DFT results

compound & case & functional & remark & scatter (1σ) of the core-level O 1s binding-energy shift (over 39 sites) [eV] \\
\hline
amorphous Ga2O3 & O atom (of those within 4 Å) whose 1s level changes most at an O vacancy (charge +2) & r2SCAN ΔSCF & not checked against measurements; a learned potential made the glass; some sites aren't minima in HSE06; some sites include a lasting rearrangement of the glass & 0.48 \\